HSE06 ΔSCF run on Si3N4 with an overlayer of SiO2, N atom (bonded to 3 Si at 1.71 to 1.74 Å; 4.6 Å from the defect's centre; 1.8 Å into the amorphous Si3N4 from the interface) at an O vacancy (charge 0; 1.4 Å into the amorphous SiO2 from the interface) in a stack (remark: atoms' shifts narrowly missed their lab check; one small model of the interface; atoms move off their sites) finished: core-level N 1s binding-energy shift (relative to the mean line inside the amorphous Si3N4 without the defect) = -0.14 eV
HSE06 ΔSCF run on slab of GaN with Si3N4-covered polar faces, N atom (bonded to 3 Si at 1.68 to 1.71 Å; 3.6 Å into the amorphous Si3N4 from the interface at the N face (000-1) of GaN) in a stack (remark: atoms' shifts narrowly missed their lab check; one small model of the interface; includes this model's interface dipole) finished: core-level N 1s binding-energy shift (relative to the mean line inside the GaN) = -0.21 eV
PBEsol ΔSCF on r2SCAN+rVV10 geometries run on TMS-functionalized α-cristobalite SiO2(101) with 2.4 O-TMS and 2.4 OH per nm², N atom (in F2N; bonded to 2 F, and to C of the surface) of reacted NF3 (split into CH3F2N (with CH3 from the slab, with no bond to the surface) and F (on Si)), adsorbate coverage of 0.61 per nm² (remark: not checked against measurements; one of several forms of this termination; other products may be lower; less sure, as electrons probably drifted into a level that the hole pulls down) finished: core-level N 1s binding-energy shift (relative to N bonded to 3 F in gaseous NF3) = -5.35 eV
PBEsol ΔSCF on r2SCAN+rVV10 geometries run on adsorbate-free β-Si3N4(0001), N atom (bonded to 2 C and Si, and to Si of the surface) of intact adsorbed SiMe3(NMe2), adsorbate coverage of 0.67 per nm² (remark: not checked against measurements; the surface is metastable, as it has a lower form; at best metastable, as a reacted form is lower) finished: core-level N 1s binding-energy shift (relative to N bonded to 2 C and Si in gaseous SiMe3(NMe2)) = 1.98 eV